DFT results

SrZnOSe in P63mc was studied in r²SCAN, where its ⟨V_Bader⟩(Sr) equals 18.4 Å3, its ⟨V_Bader⟩(Zn) equals 13.8 Å3, its ⟨V_Bader⟩(O) equals 18.0 Å3 and its ⟨V_Bader⟩(Se) equals 32.4 Å3.
Within r²SCAN, Y4PSeS2 in P2/m is found to have a ⟨V_Bader⟩(Y) of 15.4 Å3, a ⟨V_Bader⟩(P) of 30.1 Å3, a ⟨V_Bader⟩(Se) of 30.7 Å3 and a ⟨V_Bader⟩(S) of 27.9 Å3.
Ag5F8 (silver fluoride) in C2/m was studied in r²SCAN, where its ⟨V_Bader⟩(Ag) equals 17.4 Å3 and its ⟨V_Bader⟩(F) equals 14.1 Å3.
the Nb-Fe-Zn compound Nb3Fe8Zn in R3m was studied in r²SCAN, where its ⟨V_Bader⟩(Nb) equals 14.8 Å3, its ⟨V_Bader⟩(Fe) equals 12.7 Å3 and its ⟨V_Bader⟩(Zn) equals 13.4 Å3.
Within r2SCAN+rVV10, TlPSeS2 in Immm is found to have a ⟨V_Bader⟩(Tl) of 29.6 Å3, a ⟨V_Bader⟩(P) of 11.6 Å3, a ⟨V_Bader⟩(Se) of 27.0 Å3 and a ⟨V_Bader⟩(S) of 28.9 Å3.
Within r2SCAN+U+rVV10, CoCl3F4 in P-1 is found to have a ⟨V_Bader⟩(Co) of 7.3 Å3, a ⟨V_Bader⟩(Cl) of 23.2 Å3 and a ⟨V_Bader⟩(F) of 14.4 Å3.
Within r²SCAN, ScMnRu2 in P4/mmm is found to have a ⟨V_Bader⟩(Sc) of 9.2 Å3, a ⟨V_Bader⟩(Mn) of 11.5 Å3 and a ⟨V_Bader⟩(Ru) of 19.2 Å3.
Within r2SCAN+rVV10, KHg2AlS4 (potassium mercury aluminum sulfide) in I222 is found to have a ⟨V_Bader⟩(K) of 21.4 Å3, a ⟨V_Bader⟩(Hg) of 24.8 Å3, a ⟨V_Bader⟩(Al) of 5.2 Å3 and a ⟨V_Bader⟩(S) of 31.2 Å3.
the Hf-Cu-In compound HfCuIn in P63mc was studied in r²SCAN, where its ⟨V_Bader⟩(Hf) equals 16.1 Å3, its ⟨V_Bader⟩(Cu) equals 17.2 Å3 and its ⟨V_Bader⟩(In) equals 22.3 Å3.
RbCaSb in P4/nmm was studied in r2SCAN+rVV10, where its ⟨V_Bader⟩(Rb) equals 34.4 Å3, its ⟨V_Bader⟩(Ca) equals 16.7 Å3 and its ⟨V_Bader⟩(Sb) equals 68.8 Å3.
Within r²SCAN, the Ca-Ta-Rh compound CaTaRh2 in P4/mmm is found to have a ⟨V_Bader⟩(Ca) of 13.6 Å3, a ⟨V_Bader⟩(Ta) of 13.1 Å3 and a ⟨V_Bader⟩(Rh) of 23.3 Å3.
Within r²SCAN, Pt2Sb in Cmc21 is found to have a ⟨V_Bader⟩(Pt) of 18.9 Å3 and a ⟨V_Bader⟩(Sb) of 17.4 Å3.